Calculated properties

| Compound | Case | Method | Remark | Result |
|---|---|---|---|---|
| amorphous In-Ga-Zn-O (In:Ga:Zn = 2:1:3) | In atom (with a share of the trapped electrons; neighbours O at 2.23, 2.31 and 2.32 Å; nearest metal Zn at 3.07 Å; 4.09 Å from the defect) at interstitial H (charge -1; as a hydroxyl; nearest metals Zn at 2.3 Å, In at 2.5 Å, Zn at 2.6 Å, In at 2.8 Å and In at 2.8 Å) | r²SCAN ΔSCF | not checked against measurements; a learned potential made the glass; it may ionize in a larger cell; metals trap two of the electrons, and in HSE06 such forms are almost never as stable as charge +1; without the cell's charged background, about 0.2 eV higher per unit of positive charge | core-level In 3d binding-energy shift (relative to its element's mean in the defect-free film) -0.71 eV |
| amorphous indium zinc oxide with an atomic In:Zn ratio of 1:5 | In atom (neighbours O at 2.13, 2.14, 2.15, 2.16, 2.21 and 2.29 Å; nearest metal Zn at 3.04 Å), melt-quench model no. 5, without defects | HSE06 ΔSCF on r²SCAN geometries | not checked against measurements; a learned potential made the glass | core-level In 3d binding-energy shift (relative to its element's mean in the defect-free film) -0.44 eV |
| amorphous indium gallium oxide with an atomic In:Ga ratio of 3:1 | In atom (neighbours O at 2.03, 2.10, 2.10, 2.20 and 2.34 Å; nearest metal Ga at 3.19 Å; 2.36 Å from the defect) at an O vacancy (charge +2; the missing O was bonded to 2 In and 2 Ga; nearest metals Ga at 2.2 Å, Ga at 2.3 Å, In at 2.3 Å, In at 2.4 Å and Ga at 3.6 Å) | r²SCAN ΔSCF | not checked against measurements; a learned potential made the glass; without the cell's charged background, about 0.2 eV higher per unit of positive charge | core-level In 3d binding-energy shift (relative to its element's mean in the defect-free film) 0.46 eV |
| amorphous In-Ga-Zn-O (In:Ga:Zn = 1:2:1) | metal with a share of the trapped electrons at interstitial H (charge -1; with two electrons trapped on metals) | r²SCAN ΔSCF | not checked against measurements; a learned potential made the glass; without the cell's charged background, about 0.2 eV higher per unit of positive charge; some sites may ionize in a larger cell; most sites include a lasting rearrangement of the glass; most sites are probably less stable than at charge +1 | core-level In 3d binding-energy shift (relative to its element's mean in the defect-free film, mean over the 9 sites where it's bonded to 3 O) -0.33 eV; core-level In 3d binding-energy shift (relative to its element's mean in the defect-free film, mean over the 13 sites where it's bonded to 4 O) -0.44 eV; core-level In 3d binding-energy shift (relative to its element's mean in the defect-free film, mean over the 4 sites where it's bonded to 5 O) -0.39 eV |